InBP2 [R3m, rhombohedral], Si at the In position (SiIn), 1 out of 7
functional: DFT-LDA
remark: doubtful
DOS near E_F (about ±0.4 eV): 0.148 states/eV per atom